titanium monocarbide (TiC) (Fm-3m), Sc<sub>Ti</sub> center, rich limits from the elemental reference phases or the onset of spontaneous vacancy formation, neglecting secondary compound phases / PBEsol on r2SCAN geometries (remark: not checked against measurements) / solution energy (Ti-rich, Sc from bulk Sc) 0.17 eV / solution energy (C-rich, Sc from bulk Sc) -0.50 eV
interstitial Co in amorphous Al<sub>2</sub>SiO<sub>5</sub>, net charge 0, mean of per-cell minimum-energy sites / DFT (r2SCAN) (remark: not checked against measurements; a learned potential made the glass) / solution energy (against bulk Co) 2.67 eV / solution energy (against a free Co atom) -1.95 eV
tantalum disilicide (TaSi<sub>2</sub>) (P6<sub>2</sub>22), Os<sub>Si</sub> center, rich limits from the elemental reference phases or the onset of spontaneous vacancy formation, neglecting secondary compound phases / RPBE on r2SCAN geometries (remark: not checked against measurements) / solution energy (Ta-rich, Os from bulk Os) 1.12 eV / solution energy (Si-rich, Os from bulk Os) 1.79 eV
Ta<sub>4</sub>N<sub>5</sub> (I4/m), Mn<sub>i</sub> center / PBEsol on r2SCAN geometries (remark: not checked against measurements) / solution energy (against bulk Mn) 1.70 eV
amorphous SiOₓ with x = 1.5 (modelled as Si44O66), one HF molecule, at one cell's lowest site, centred 2.42 Å from the nearest atom of the undisturbed glass, closest contact H to O 1.48 Å / r2SCAN+rVV10 (remark: not checked against measurements; the glass is a bond-switching model) / solution energy (from the free gas, negative if bound) -0.63 eV / zero-point correction to the solution energy 0.07 eV
titanium disilicide (TiSi<sub>2</sub>) (Cmcm), Ag<sub>Si</sub> center, most stable of the symmetry-inequivalent sites, chemical-potential limits from the pure elements or the onset of spontaneous vacancies, other compounds neglected / DFT (r2SCAN) (remark: not checked against measurements) / solution energy (Ti-rich, Ag from bulk Ag) 0.14 eV / solution energy (Si-rich, Ag from bulk Ag) 0.85 eV
interstitial Ag in amorphous HfO<sub>2</sub>, total charge -1, E<sub>F</sub> halfway between the band edges, sample mean over cells with the metal at each cell's lowest-energy site / HSE06 on r2SCAN geometries (remark: not checked against measurements; a learned potential made the glass; an electronic state is unsure; the glass settled further in some cells) / solution energy (against a free Ag atom) 1.30 eV
interstitial Rh in amorphous Al<sub>3</sub>O<sub>3</sub>N, total charge +1, E<sub>F</sub> halfway between the band edges, sample mean over cells with the metal at each cell's lowest-energy site / r2SCAN+rVV10 on r2SCAN geometries (remark: not checked against measurements; a learned potential made the glass) / solution energy (against bulk Rh) 2.66 eV / solution energy (against a free Rh atom) -3.13 eV
tungsten carbide (WC) (P-6m2), F bound to the C vacancy, F with 6 W and 8 C neighbors, including C vacancy formation, chemical potentials from gaseous F<sub>2</sub> for F and the pure element for C / RPBE on rescaled r2SCAN geometries (remark: not checked against measurements) / solution energy (without zero-point energy) 1.17 eV / solution energy (with zero-point energy from r2SCAN) 1.20 eV
dinickel silicide (Ni<sub>2</sub>Si) (Pnma), Cl bound to the Si vacancy, relative to the defect-free crystal, Cl adjacent to 9 Ni, HCl as Cl source and H<sub>2</sub> as by-product, pure Si as reservoir for the removed Si / PBEsol on rescaled r2SCAN geometries (remark: not checked against measurements) / solution energy (without zero-point energy) 4.62 eV / solution energy (with zero-point energy from r2SCAN) 4.61 eV
zirconium (Zr) (P6<sub>3</sub>/mmc), Sc<sub>Zr</sub> center / RPBE on r2SCAN geometries (remark: not checked against measurements) / solution energy (against bulk Sc) -0.13 eV
aluminum (Al) (Fm-3m), Hf<sub>Al</sub> center / DFT (r2SCAN) (remark: not checked against measurements) / solution energy (against bulk Hf) -0.90 eV
interstitial Ru in amorphous La<sub>2</sub>Hf<sub>2</sub>O<sub>7</sub>, total charge +1, E<sub>F</sub> halfway between the band edges, sample mean over cells with the metal at each cell's lowest-energy site / PBEsol on r2SCAN geometries (remark: not checked against measurements; a learned potential made the glass; the glass settled further in some cells) / solution energy (against bulk Ru) 2.88 eV / solution energy (against a free Ru atom) -4.89 eV
Au (Fm-3m), interstitial Cl, most stable site, Cl taken from HCl with release of H2 / RPBE on rescaled r2SCAN geometries (remark: not checked against measurements; the small cell strains the interstitial, raising its energy) / solution energy (without zero-point energy) 4.02 eV / solution energy (with zero-point energy from r2SCAN) 4.02 eV
interstitial Ru in amorphous As<sub>2</sub>Se<sub>3</sub>, net charge 0, mean of per-cell minimum-energy sites / DD-PBE0 on r2SCAN geometries (remark: not checked against measurements; a learned potential made the glass; the guest binds to a flaw of the glass in some cells) / solution energy (against a free Ru atom) -6.31 eV
titanium silicocarbide (Ti<sub>3</sub>SiC<sub>2</sub>) (P6<sub>3</sub>/mmc), Mo<sub>Si</sub> center / RPBE on r2SCAN geometries (remark: not checked against measurements) / solution energy (against bulk Mo and bulk Si) 1.68 eV
HfN (Fm-3m), Br trapped at a vacancy of Hf, Br next to 6 N and 4 Hf, including the vacancy's formation, Br taken from HBr with release of H2, removed Hf referred to the pure element / r2SCAN+rVV10 on rescaled r2SCAN geometries (remark: not checked against measurements) / solution energy (without zero-point energy) 6.82 eV / solution energy (with zero-point energy from r2SCAN) 6.83 eV
orthorhombic TiSi (Pnma), potassium substitutional on titanium / RPBE on r2SCAN geometries (remark: not checked against measurements) / solution energy (against bulk K and bulk Ti) 6.01 eV
an extra Sn atom in amorphous TiO2, charge +4, Fermi level at mid-gap, mean over cells' lowest sites / HSE06 on r2SCAN geometries (remark: not checked against measurements; a learned potential made the glass) / solution energy (against a free Sn atom) -6.62 eV
zirconium disilicide (ZrSi<sub>2</sub>) (Cmcm), Hf<sub>Zr</sub> center, rich limits from the elemental reference phases or the onset of spontaneous vacancy formation, neglecting secondary compound phases / DFT (r2SCAN) (remark: not checked against measurements) / solution energy (Zr-rich, Hf from bulk Hf) -0.10 eV / solution energy (Si-rich, Hf from bulk Hf) -1.69 eV
Ta<sub>5</sub>N<sub>6</sub> (P6<sub>3</sub>/mcm), Mn<sub>i</sub> center / RPBE on r2SCAN geometries (remark: not checked against measurements; a structure wasn't relaxed in its final electronic state; the lone guest isn't fully relaxed) / solution energy (against bulk Mn) 2.17 eV
IrSi (Pnma), Ag on Si's site, rich limits set by the pure elements or spontaneous vacancies, ignoring other compounds / PBEsol on r2SCAN geometries (remark: not checked against measurements) / solution energy (Ir-rich, Ag from bulk Ag) 2.04 eV / solution energy (Si-rich, Ag from bulk Ag) 3.49 eV
ScAl (Pm-3m), interstitial S, most stable site, S next to 2 Al and 4 Sc, S taken from S2 gas / r2SCAN+rVV10 on rescaled r2SCAN geometries (remark: not checked against measurements) / solution energy (without zero-point energy) -1.22 eV / solution energy (with zero-point energy from r2SCAN) -1.18 eV
TiTaN<sub>2</sub> (I4<sub>1</sub>/amd), vanadium interstitial, ordered phase of the alloy / optB86b-vdW on r2SCAN geometries (remark: not checked against measurements) / solution energy (against bulk V) 6.38 eV